Relaxed structures from a DFT study of F on N's site at the threading screw (c-type) dislocation in GaN (P63mc)

They can include metastable forms and reference structures, such as a clean host or a free molecule. Learned potentials proposed many of the starting structures, and made any amorphous part.

The defect in the dipole's cell (FGa336N335), relaxed in r2SCAN:
672
Lattice="17.5781 -19.2567 2.5678 20.6375 19.2567 -2.5087 0 0 10.3674" pbc="T T T"
N 15.37 13.318 -1.396
N 16.959 10.542 -1.338
N 23.311 10.565 -1.299
N 24.899 13.326 -1.287
N 20.136 10.555 -1.241
N 18.544 13.318 -1.19
N 21.723 13.326 -1.159
N 23.299 16.092 -0.988
Ga 13.744 8.707 -0.917
Ga 26.518 8.723 -0.878
N 20.119 16.087 -0.95
Ga 15.337 11.465 -0.806
Ga 15.337 5.953 -0.657
Ga 24.909 5.992 -0.668
Ga 16.933 8.707 -0.684
Ga 23.321 8.73 -0.661
Ga 24.925 11.474 -0.726
Ga 20.128 8.718 -0.595
Ga 18.531 11.461 -0.619
Ga 21.728 11.471 -0.595
Ga 16.927 14.213 -0.578
Ga 18.531 5.965 -0.508
Ga 21.721 5.978 -0.509
Ga 20.128 14.213 -0.461
Ga 23.325 14.22 -0.507
Ga 16.943 3.214 -0.325
Ga 20.131 3.224 -0.278
Ga 23.313 3.239 -0.347
N 4.255 3.244 -0.247
Ga 18.519 16.958 -0.245
Ga 21.712 16.963 -0.223
Ga 12.194 0.462 0.024
Ga 15.375 0.467 -0.006
Ga 18.555 0.47 0.006
Ga 21.726 0.482 0.014
Ga 24.889 0.513 -0.011
N 32.806 3.228 0.039
N 7.498 3.234 0.061
N 9.264 0.389 0.237
Ga 2.643 2.29 0.236
Ga 23.375 -2.264 0.376
Ga 5.834 2.289 0.356
Ga 34.462 2.266 0.415
N 28.267 -3.13 0.493
Ga 13.82 -2.285 0.485
N 9.053 5.956 0.504
N 31.229 5.968 0.513
Ga 26.563 -2.224 0.596
N 29.532 3.278 0.685
N 10.619 8.713 0.696
Ga 24.976 -5.007 0.783
N 8.948 -3.15 0.781
N 10.737 3.217 0.81
N 29.653 8.73 0.754
N 7.432 -5.931 0.927
Ga 12.241 -5.027 0.914
Ga 10.633 -2.246 0.942
Ga 9.051 2.387 0.875
Ga 7.397 5.037 0.875
Ga 32.906 5.087 0.895
N 28.029 5.993 0.942
Ga 31.265 2.728 0.987
N 12.217 5.949 0.973
N 13.788 8.702 1.038
Ga 26.569 -7.766 1.082
N 31.336 -3.119 1.146
N 26.473 8.74 1.077
N 15.388 11.447 1.147
Ga 10.649 -7.776 1.152
Ga 28.155 -4.952 1.188
Ga 8.986 7.787 1.15
N 24.897 11.497 1.228
N 5.818 -3.168 1.32
N 26.471 3.186 1.344
N 15.364 5.922 1.299
N 24.885 5.962 1.286
N 16.958 8.688 1.27
N 23.305 8.724 1.292
N 18.553 11.461 1.333
Ga 29.733 -7.773 1.443
Ga 9.064 -4.988 1.37
N 13.793 3.138 1.44
Ga 10.581 5.028 1.392
Ga 29.658 5.1 1.367
N 18.541 5.934 1.447
N 21.716 5.949 1.445
N 20.131 8.706 1.357
N 21.724 11.479 1.358
N 16.985 14.224 1.375
N 23.315 14.251 1.447
Ga 7.478 -7.775 1.508
N 34.511 -3.158 1.506
Ga 12.16 7.792 1.536
N 20.147 14.234 1.491
Ga 29.766 -2.069 1.582
N 28.334 0.385 1.555
N 16.961 3.166 1.631
N 23.315 3.184 1.61
Ga 28.097 7.823 1.564
Ga 13.753 10.541 1.644
Ga 31.31 -5.007 1.652
N 7.165 -0.375 1.665
N 29.718 -0.136 1.667
N 20.139 3.179 1.678
Ga 26.518 10.57 1.725
N 18.581 16.994 1.706
N 21.734 17.001 1.729
Ga 5.879 -5.034 1.79
N 4.172 -0.392 1.809
N 32.839 -0.34 1.818
Ga 28.087 2.28 1.846
Ga 26.503 5.059 1.833
Ga 15.34 7.784 1.839
Ga 15.369 13.262 1.832
Ga 7.401 -2.256 1.893
N 1.033 -0.409 1.856
N 36.07 -0.404 1.918
N 15.404 0.394 1.949
N 24.971 0.417 1.944
Ga 13.745 5.029 1.87
Ga 24.919 7.814 1.857
Ga 16.947 10.527 1.89
Ga 23.331 10.56 1.931
Ga 24.933 13.317 1.941
N 12.246 0.29 1.978
N 18.576 0.417 1.96
N 21.761 0.424 1.967
Ga 18.537 7.79 1.997
Ga 21.73 7.804 2.004
Ga 20.139 10.543 1.988
Ga 18.551 13.28 2.036
Ga 32.888 -2.277 2.143
Ga 12.225 2.22 2.057
Ga 16.94 5.041 2.098
Ga 23.321 5.058 2.086
Ga 21.74 13.298 2.069
Ga 4.256 -2.282 2.191
N 2.625 2.352 2.191
Ga 20.133 5.05 2.163
Ga 23.339 16.053 2.239
N 15.396 -16.031 2.325
N 18.618 -16.02 2.258
N 17.009 -2.339 2.279
N 20.201 -2.329 2.259
N 23.411 -2.328 2.333
Ga 8.807 0.343 2.31
Ga 15.372 2.287 2.319
Ga 24.92 2.313 2.282
N 5.809 2.38 2.304
Ga 20.153 16.035 2.279
N 13.832 -2.364 2.436
Ga 18.551 2.298 2.397
Ga 21.736 2.306 2.393
N 34.432 2.363 2.367
N 17.007 -13.29 2.515
N 20.217 -13.282 2.516
N 18.609 -5.073 2.486
N 21.809 -5.064 2.532
N 18.61 -10.549 2.613
N 17.01 -7.814 2.636
N 20.211 -7.807 2.619
N 15.415 -5.083 2.588
N 26.657 -2.348 2.572
Ga 2.613 0.462 2.592
Ga 5.725 0.474 2.587
N 13.808 -13.28 2.671
N 23.429 -13.283 2.694
N 15.408 -10.551 2.695
N 21.817 -10.543 2.687
N 25.012 -5.044 2.738
Ga 16.995 -0.455 2.7
Ga 20.171 -0.448 2.699
Ga 23.362 -0.437 2.718
Ga 26.586 -0.439 2.712
Ga 34.477 0.454 2.676
Ga 37.669 0.455 2.67
Ga 31.247 0.556 2.666
Ga 17.027 -16.973 2.812
N 13.811 -7.819 2.805
N 23.414 -7.796 2.756
Ga 13.84 -0.461 2.755
N 8.964 2.269 2.83
N 31.204 2.511 2.822
N 7.423 5.061 2.828
N 32.856 5.088 2.846
N 12.201 -10.54 2.928
N 25.019 -10.541 2.918
N 12.23 -5.094 2.866
N 10.679 -2.424 2.902
N 26.609 -7.779 3.037
Ga 18.61 -3.203 2.978
Ga 21.801 -3.189 3.01
Ga 4.21 3.214 2.979
Ga 15.432 -14.227 3.146
Ga 18.617 -14.219 3.069
N 10.609 -7.775 3.11
N 28.228 -5.013 3.148
Ga 15.439 -3.212 3.069
Ga 10.717 -0.537 3.109
N 9.029 7.767 3.108
Ga 21.8 -14.216 3.151
Ga 17.022 -11.47 3.248
Ga 20.207 -11.462 3.245
Ga 17.026 -5.961 3.207
Ga 20.207 -5.951 3.183
Ga 25.013 -3.157 3.186
Ga 18.615 -8.711 3.262
Ga 21.8 -8.702 3.325
Ga 23.394 -5.936 3.309
N 9.012 -4.994 3.33
Ga 7.381 3.182 3.273
Ga 32.907 3.221 3.337
N 29.611 5.06 3.32
Ga 13.838 -11.455 3.406
Ga 23.389 -11.46 3.404
Ga 15.433 -8.717 3.351
N 29.787 -7.785 3.401
Ga 13.852 -5.976 3.39
Ga 12.301 -3.243 3.368
N 10.624 4.971 3.354
Ga 24.981 -8.697 3.537
N 7.433 -7.756 3.465
N 12.2 7.75 3.495
N 28.059 7.807 3.52
Ga 12.239 -8.704 3.584
Ga 26.576 -5.921 3.597
N 31.419 -5.061 3.606
N 29.97 -2.253 3.601
N 13.792 10.516 3.601
Ga 10.649 -11.455 3.707
Ga 10.656 -5.936 3.734
N 5.849 -4.983 3.748
Ga 28.263 -3.164 3.707
Ga 8.979 5.928 3.728
Ga 31.282 5.949 3.741
N 26.487 10.568 3.68
N 27.92 2.269 3.792
N 13.789 4.984 3.827
N 26.443 5.057 3.785
N 15.373 7.758 3.795
N 24.888 7.81 3.81
N 16.982 10.509 3.843
N 15.432 13.228 3.786
Ga 9.062 -8.694 3.915
Ga 28.151 -8.702 3.867
N 7.436 -2.173 3.851
Ga 10.569 8.698 3.923
N 20.148 10.542 3.941
N 23.315 10.563 3.884
N 24.903 13.327 3.897
Ga 29.756 -5.95 4.028
Ga 9.084 -3.167 3.985
N 12.236 2.175 4.001
Ga 10.562 3.139 4.002
Ga 29.572 3.232 3.956
N 23.291 5.039 4.039
N 18.553 7.77 3.95
N 21.722 7.792 3.956
Ga 29.698 8.721 3.982
N 18.577 13.287 3.989
N 21.737 13.317 4.023
N 4.268 -2.234 4.146
N 33.043 -2.244 4.078
N 16.957 5.009 4.052
N 20.129 5.024 4.116
Ga 7.481 -5.932 4.154
N 24.844 2.275 4.23
Ga 12.149 5.932 4.2
Ga 28.082 5.987 4.188
N 20.156 16.069 4.234
N 23.314 16.088 4.195
N 15.371 2.244 4.272
N 18.541 2.262 4.35
N 21.704 2.271 4.345
Ga 13.745 8.691 4.268
Ga 26.511 8.734 4.309
Ga 31.427 -3.278 4.355
Ga 15.362 11.407 4.387
Ga 5.906 -3.179 4.545
N 2.671 0.505 4.543
N 5.863 0.538 4.518
Ga 15.336 5.947 4.527
Ga 24.9 5.994 4.516
Ga 16.942 8.686 4.503
Ga 23.321 8.729 4.522
Ga 24.925 11.476 4.458
N 20.133 -0.489 4.65
N 26.358 -0.523 4.642
N 31.528 0.548 4.599
N 34.594 0.508 4.617
N 37.723 0.499 4.618
Ga 26.465 3.259 4.573
Ga 20.132 8.71 4.588
Ga 18.545 11.44 4.565
Ga 21.734 11.465 4.589
Ga 16.966 14.164 4.602
Ga 34.559 -3.24 4.736
N 13.768 -0.513 4.71
N 16.96 -0.495 4.653
N 23.278 -0.491 4.662
Ga 29.945 -0.548 4.735
Ga 13.735 3.2 4.663
Ga 18.532 5.958 4.677
Ga 21.719 5.976 4.675
Ga 20.144 14.2 4.723
Ga 23.331 14.218 4.677
N 17.01 -16.913 4.766
Ga 23.299 3.24 4.841
N 18.588 -3.231 4.932
Ga 7.516 -0.404 4.904
Ga 27.942 0.489 4.94
N 4.261 3.244 4.936
Ga 16.94 3.212 4.858
Ga 20.125 3.222 4.907
Ga 18.564 16.938 4.936
N 18.609 -14.173 5.022
N 15.384 -3.237 5.025
N 21.793 -3.228 4.966
Ga 4.278 -0.45 5.042
Ga 33.022 -0.501 5.047
Ga 21.732 16.959 4.96
N 15.408 -14.178 5.1
N 21.805 -14.165 5.104
N 20.205 -5.967 5.137
N 25.015 -3.222 5.145
Ga 1.093 -0.464 5.083
Ga 36.15 -0.478 5.14
N 10.465 -0.408 5.089
N 17.007 -11.442 5.202
N 20.21 -11.437 5.198
N 18.607 -8.705 5.215
N 17 -5.97 5.161
Ga 12.194 0.462 5.207
Ga 15.373 0.466 5.177
Ga 18.549 0.467 5.187
Ga 21.712 0.476 5.19
Ga 24.853 0.491 5.154
N 7.501 3.234 5.244
N 15.403 -8.706 5.305
N 21.812 -8.704 5.279
N 13.792 -5.968 5.346
N 23.412 -5.965 5.265
N 12.163 -3.211 5.332
N 32.864 3.236 5.27
N 13.807 -11.439 5.36
N 23.411 -11.448 5.358
N 9.268 0.39 5.42
Ga 2.65 2.289 5.419
Ga 15.427 -16.058 5.549
Ga 18.612 -16.049 5.486
N 12.198 -8.705 5.54
N 25.012 -8.719 5.493
Ga 16.998 -2.287 5.508
Ga 20.184 -2.282 5.485
Ga 5.838 2.288 5.539
N 26.611 -5.97 5.556
Ga 23.374 -2.269 5.557
Ga 34.506 2.259 5.595
Ga 17.02 -13.3 5.745
Ga 20.201 -13.293 5.745
N 10.606 -11.463 5.663
N 10.59 -5.939 5.694
Ga 18.605 -5.037 5.716
N 28.266 -3.224 5.663
Ga 13.82 -2.285 5.668
N 9.053 5.954 5.687
N 31.234 5.951 5.696
Ga 18.61 -10.543 5.844
N 28.194 -8.732 5.825
Ga 20.203 -7.787 5.849
Ga 15.422 -5.04 5.819
Ga 21.791 -5.03 5.76
Ga 26.578 -2.249 5.796
Ga 13.845 -13.29 5.913
Ga 23.38 -13.299 5.92
Ga 15.429 -10.543 5.928
Ga 21.795 -10.54 5.916
N 9.02 -8.701 5.871
Ga 17.018 -7.791 5.867
Ga 31.295 2.237 5.856
N 29.597 3.164 5.896
N 10.617 8.707 5.88
N 29.658 8.724 5.938
Ga 13.832 -7.793 6.035
Ga 23.387 -7.785 5.984
N 29.8 -5.975 5.99
Ga 24.974 -5.02 5.96
N 8.95 -3.149 5.964
N 10.739 3.218 5.994
Ga 24.977 -10.552 6.144
N 7.433 -5.928 6.11
Ga 12.242 -5.025 6.098
Ga 10.634 -2.244 6.126
Ga 9.053 2.388 6.059
Ga 7.397 5.035 6.059
Ga 32.888 5.029 6.077
N 28.063 5.957 6.142
Ga 12.238 -10.544 6.158
N 12.217 5.948 6.157
N 13.787 8.702 6.223
Ga 10.649 -7.772 6.337
Ga 26.56 -7.789 6.262
N 31.569 -3.361 6.288
Ga 8.985 7.783 6.335
N 26.484 8.73 6.265
N 15.381 11.451 6.34
Ga 28.134 -5.042 6.369
N 24.9 11.495 6.414
N 5.825 -3.167 6.503
N 26.424 3.221 6.527
Ga 29.702 4.994 6.526
N 15.362 5.924 6.484
N 24.877 5.975 6.469
N 16.956 8.691 6.457
N 20.13 8.708 6.542
N 23.303 8.729 6.476
N 18.551 11.459 6.518
N 21.722 11.482 6.543
Ga 29.736 -7.806 6.628
Ga 9.065 -4.986 6.553
N 13.79 3.139 6.624
Ga 10.581 5.027 6.577
N 18.537 5.937 6.631
N 21.71 5.957 6.629
N 16.976 14.204 6.556
N 23.312 14.252 6.632
Ga 7.477 -7.772 6.692
N 34.603 -3.226 6.69
Ga 29.889 -2.588 6.674
N 30.306 -0.713 6.668
Ga 12.159 7.791 6.721
Ga 28.112 7.798 6.745
N 20.138 14.234 6.677
N 7.172 -0.374 6.849
N 16.954 3.169 6.815
N 23.282 3.203 6.794
Ga 13.746 10.543 6.83
Ga 31.383 -5.153 6.876
N 27.757 0.4 6.911
N 20.123 3.186 6.861
Ga 26.522 10.564 6.909
N 18.541 16.987 6.894
N 21.718 17.001 6.916
Ga 5.882 -5.033 6.974
N 33.169 -0.482 7.004
N 1.074 -0.415 7.037
N 4.188 -0.393 6.992
Ga 26.498 5.073 7.013
Ga 15.338 7.785 7.024
Ga 24.917 7.82 7.041
Ga 15.341 13.279 7.02
Ga 7.405 -2.254 7.076
N 36.179 -0.43 7.098
N 15.395 0.395 7.133
N 18.551 0.42 7.142
N 21.693 0.431 7.146
N 24.782 0.431 7.108
Ga 27.983 2.253 7.079
Ga 13.744 5.029 7.054
Ga 16.94 10.532 7.077
Ga 23.329 10.563 7.116
Ga 24.931 13.317 7.125
N 12.242 0.29 7.162
Ga 12.222 2.22 7.24
Ga 18.535 7.793 7.182
Ga 21.728 7.809 7.188
Ga 20.136 10.545 7.173
Ga 18.543 13.277 7.223
Ga 32.986 -2.38 7.302
Ga 16.937 5.043 7.282
Ga 20.128 5.055 7.347
Ga 23.315 5.07 7.271
Ga 21.735 13.301 7.254
N 18.63 -16.018 7.44
Ga 4.265 -2.281 7.375
N 20.181 -2.33 7.442
N 2.636 2.353 7.376
Ga 23.329 16.055 7.424
N 15.426 -16.021 7.505
N 17 -2.34 7.462
N 23.365 -2.329 7.517
Ga 8.811 0.346 7.494
Ga 15.367 2.288 7.503
Ga 24.878 2.321 7.451
N 5.815 2.382 7.489
Ga 20.132 16.037 7.463
N 13.828 -2.364 7.62
Ga 31.572 0.273 7.635
Ga 18.542 2.3 7.58
Ga 21.715 2.311 7.575
N 34.49 2.322 7.555
N 17.011 -13.287 7.699
N 20.219 -13.282 7.699
N 18.602 -5.076 7.67
N 21.795 -5.072 7.715
N 18.609 -10.55 7.797
N 17.007 -7.816 7.82
N 20.207 -7.811 7.803
N 15.411 -5.085 7.772
N 26.562 -2.332 7.756
Ga 2.635 0.464 7.777
Ga 5.733 0.476 7.771
N 13.803 -13.286 7.867
N 23.429 -13.287 7.877
N 15.405 -10.553 7.882
N 21.815 -10.547 7.87
N 23.406 -7.807 7.939
N 24.986 -5.065 7.916
Ga 13.834 -0.461 7.939
Ga 16.981 -0.456 7.884
Ga 20.133 -0.449 7.885
Ga 23.261 -0.439 7.909
Ga 26.322 -0.408 7.921
Ga 34.624 0.425 7.866
Ga 37.725 0.452 7.853
N 31.302 2.157 7.878
Ga 17.043 -16.973 7.993
N 13.809 -7.821 7.989
N 8.968 2.271 8.015
N 32.847 5.021 8.033
N 7.425 5.064 8.012
N 25.014 -10.553 8.1
N 12.199 -10.545 8.113
N 12.228 -5.095 8.05
N 10.677 -2.424 8.086
Ga 29.121 -0.522 8.13
N 26.59 -7.809 8.218
Ga 18.598 -3.206 8.162
Ga 21.772 -3.199 8.194
Ga 4.216 3.218 8.163
Ga 15.433 -14.224 8.327
Ga 18.619 -14.218 8.252
Ga 21.801 -14.218 8.335
N 10.609 -7.777 8.294
N 28.157 -5.086 8.325
Ga 15.433 -3.214 8.253
Ga 10.716 -0.538 8.295
N 9.031 7.773 8.292
Ga 17.021 -11.47 8.432
Ga 20.205 -11.464 8.429
Ga 18.611 -8.713 8.446
Ga 17.02 -5.964 8.392
Ga 20.197 -5.956 8.367
Ga 24.952 -3.181 8.358
Ga 32.868 3.119 8.416
Ga 15.429 -8.72 8.536
Ga 21.793 -8.708 8.509
Ga 23.374 -5.948 8.493
N 9.011 -4.995 8.514
Ga 7.384 3.184 8.457
N 10.626 4.974 8.538
N 29.66 4.993 8.486
Ga 13.833 -11.466 8.591
Ga 23.385 -11.466 8.589
N 7.435 -7.758 8.649
N 29.78 -7.792 8.585
Ga 13.849 -5.978 8.574
Ga 12.298 -3.244 8.553
N 29.744 -2.483 8.553
Ga 24.967 -8.715 8.723
N 12.201 7.758 8.679
N 28.073 7.784 8.701
Ga 12.237 -8.709 8.767
Ga 26.528 -5.965 8.794
N 31.385 -5.046 8.827
N 13.784 10.537 8.786
Ga 10.648 -11.477 8.887
Ga 10.654 -5.938 8.919
N 5.848 -4.982 8.932
Ga 28.097 -3.251 8.893
Ga 8.981 5.933 8.912
Ga 31.294 5.927 8.913
N 26.489 10.56 8.864
N 7.432 -2.172 9.036
N 27.967 2.309 9.017
N 13.79 4.988 9.011
N 26.45 5.055 8.967
N 15.37 7.768 8.979
N 24.889 7.809 8.994
Ga 9.063 -8.7 9.098
Ga 28.144 -8.709 9.052
Ga 29.649 3.161 9.09
N 18.546 7.783 9.135
N 21.719 7.798 9.141
Ga 10.571 8.709 9.107
Ga 29.723 -5.954 9.211
Ga 9.081 -3.168 9.17
N 12.238 2.176 9.185
Ga 10.565 3.142 9.187
N 16.958 5.013 9.236
N 23.296 5.042 9.224
Ga 29.703 8.711 9.163
Ga 7.479 -5.934 9.338
N 32.965 -2.314 9.267
N 4.261 -2.233 9.331
N 20.129 5.029 9.3
N 24.865 2.283 9.405
Ga 12.151 5.937 9.384
Ga 28.104 5.955 9.351
Ga 31.244 -3.2 9.543
N 15.374 2.246 9.456
N 18.546 2.264 9.534
N 21.713 2.275 9.529
F 31.474 0.066 9.585
Ga 5.901 -3.178 9.729
N 2.659 0.504 9.73
N 5.857 0.538 9.704
N 16.965 -0.494 9.839
N 20.143 -0.485 9.839
N 34.52 0.486 9.823
N 37.695 0.495 9.808
Ga 13.737 3.202 9.847
Ga 26.485 3.262 9.76
Ga 34.519 -3.268 9.914
N 13.769 -0.512 9.895
N 23.306 -0.477 9.863
N 26.425 -0.465 9.885
N 17.032 -16.916 9.952
Ga 28.133 0.473 9.974
N 18.589 -3.231 10.117
Ga 7.512 -0.404 10.089
N 18.613 -14.171 10.206
N 15.385 -3.237 10.209
N 21.793 -3.224 10.151
Ga 4.271 -0.45 10.228
N 15.415 -14.185 10.283
N 21.808 -14.162 10.288
N 16.999 -5.972 10.346
N 20.206 -5.965 10.322
N 25.009 -3.215 10.321
Ga 33.059 -0.631 10.281
Ga 1.078 -0.464 10.271
Ga 36.126 -0.484 10.334
N 10.464 -0.408 10.275
N 17.008 -11.444 10.386
N 20.211 -11.435 10.382
N 18.607 -8.705 10.399
N 13.801 -11.461 10.546
N 23.413 -11.443 10.543
N 15.401 -8.713 10.49
N 21.814 -8.702 10.463
N 13.792 -5.97 10.531
N 23.415 -5.96 10.45
N 12.163 -3.211 10.516
Ga 15.445 -16.06 10.733
Ga 18.623 -16.045 10.67
N 12.198 -8.712 10.724
N 25.017 -8.709 10.68
Ga 16.999 -2.286 10.692
Ga 20.185 -2.281 10.671
N 10.611 -11.482 10.846
N 26.621 -5.941 10.754
Ga 17.022 -13.301 10.928
Ga 20.203 -13.291 10.929
N 10.59 -5.942 10.878
Ga 18.605 -5.037 10.9
Ga 21.793 -5.028 10.946
Ga 18.61 -10.543 11.027
N 28.196 -8.719 11.01
Ga 20.203 -7.786 11.034
Ga 15.421 -5.041 11.003
Ga 13.834 -13.322 11.079
Ga 23.383 -13.295 11.104
Ga 15.424 -10.553 11.109
Ga 21.796 -10.538 11.101
N 9.021 -8.709 11.055
Ga 17.016 -7.794 11.051
Ga 13.831 -7.796 11.219
Ga 23.39 -7.78 11.169
N 29.78 -5.941 11.168
Ga 12.238 -10.553 11.338
Ga 24.981 -10.544 11.33
